Computed values

compound & symmetry & case & theory & remark & result \\
\hline
diamond-cubic Ge & - & O substitutional, net spin 0 μB at charge 0 and 1 μB at charge -1 & DD-r2SCAN & it has rearranged away from the named sites; such values missed their lab check & vertical luminescence energy for conduction-band electron capture, initial defect charge 0 0.37 eV; vertical photoionisation energy for electron release from charge state -1 0.54 eV; vertical emission energy for radiative hole capture at charge state -1 0.16 eV; vertical optical ionization energy, hole to the valence band, initial charge state 0 0.34 eV \\
monoclinic HfO₂ & - & Mo substituting for Hf, net spin 2 μB at charge 0 and 3 μB at charge -1 & DD-r2SCAN & the host also self-traps holes; such values missed their lab check & vertical emission energy for radiative hole capture at charge state -1 2.92 eV; vertical optical ionization energy, hole to the valence band, initial charge state 0 5.75 eV \\
diamond cubic Si & - & complex of an Au substitutional and a Sb substitutional, net spin 2 μB at charge 0 and 1 μB at charge -1 & HSE06 & the spin is unsure; such energies were too low in their lab check & vertical luminescence energy for conduction-band electron capture, initial defect charge 0 0.22 eV; vertical photoionisation energy for electron release from charge state -1 0.54 eV; vertical emission energy for radiative hole capture at charge state -1 0.60 eV; vertical optical ionization energy, hole to the valence band, initial charge state 0 0.92 eV \\
wurtzite GaN & P6₃mc & Mo interstitial, net spin 2 μB at charge +2 and 1 μB at charge +1 & DD-r2SCAN & such values missed their lab check & vertical luminescence energy for conduction-band electron capture, initial defect charge +2 0.30 eV; vertical photoionisation energy for electron release from charge state +1 1.70 eV; vertical emission energy for radiative hole capture at charge state +1 1.99 eV; vertical optical ionization energy, hole to the valence band, initial charge state +2 3.39 eV \\
wurtzite AlN & P63mc & Be on Al's site next to a vacancy of Al, net spin 2 μB at charge +2 and 1 μB at charge +1 & HSE06 & the same atoms are lower as another defect; such energies were too low in their lab check & vertical luminescence energy for conduction-band electron capture, initial defect charge +2 4.06 eV; vertical photoionisation energy for electron release from charge state +1 5.52 eV; vertical emission energy for radiative hole capture at charge state +1 0.08 eV; vertical optical ionization energy, hole to the valence band, initial charge state +2 1.53 eV \\
4H-SiC & P63mc & vacancy of C next to a vacancy of Si, on the hexagonal site of Si and the quasi-cubic site of C, net spin 2 μB at charge 0 and 1 μB at charge -1, in a metastable form at charge -1 & r2SCAN & the spin is unsure; such energies were too low in their lab check & vertical luminescence energy for conduction-band electron capture, initial defect charge 0 0.68 eV; vertical photoionisation energy for electron release from charge state -1 1.28 eV; vertical emission energy for radiative hole capture at charge state -1 1.33 eV; vertical optical ionization energy, hole to the valence band, initial charge state 0 1.92 eV \\
zinc-blende InP & F-43m & Ir substituting for In, net spin 2 μB at charge 0 and 3 μB at charge -1 & HISS & the spin is unsure; such values missed their lab check & vertical luminescence energy for conduction-band electron capture, initial defect charge 0 0.43 eV; vertical photoionisation energy for electron release from charge state -1 0.84 eV; vertical emission energy for radiative hole capture at charge state -1 0.89 eV; vertical optical ionization energy, hole to the valence band, initial charge state 0 1.30 eV \\
sinoite (N₂OSi₂) & - & missing Si atom, net spin 0 μB at charge 0 and 1 μB at charge -1, in a metastable form at charge 0 & HSE06 & a lower electronic state was found; one charge is never the lowest (negative U); such energies were too low in their lab check & vertical luminescence energy for conduction-band electron capture, initial defect charge 0 3.95 eV; vertical optical ionization energy, hole to the valence band, initial charge state 0 2.65 eV \\
cubic In₂O₃ & - & Ga substituting for In, on the In site with 6 O neighbours at a mean 2.18 Å, net spin 1 μB at charge +1 and 0 μB at charge 0 & DD-r2SCAN & such values missed their lab check & vertical luminescence energy for conduction-band electron capture, initial defect charge +1 1.39 eV \\
monoclinic Ga₂O₃ & - & N substituting for O, on the O site with 4 Ga neighbours at a mean 2.01 Å, net spin 1 μB at charge 0 and 0 μB at charge -1, in a metastable form at charge 0 & DD-r2SCAN & the host also self-traps holes; such values missed their lab check & vertical emission energy for radiative hole capture at charge state -1 1.16 eV; vertical optical ionization energy, hole to the valence band, initial charge state 0 4.25 eV \\
baddeleyite (O₂Zr) & - & W substituting for Zr, net spin 1 μB at charge +1 and 2 μB at charge 0 & r2SCAN & the host also self-traps holes; such energies were too low in their lab check & vertical emission energy for radiative hole capture at charge state 0 2.02 eV; vertical optical ionization energy, hole to the valence band, initial charge state +1 3.71 eV \\
HfO₄Zr & Pc & missing Zr atom, net spin 1 μB at charge -3 and 0 μB at charge -4, in a metastable form at charge -4 & DD-r2SCAN & one charge is never the lowest (negative U); such values missed their lab check & vertical luminescence energy for conduction-band electron capture, initial defect charge -3 2.35 eV; vertical photoionisation energy for electron release from charge state -4 5.62 eV \\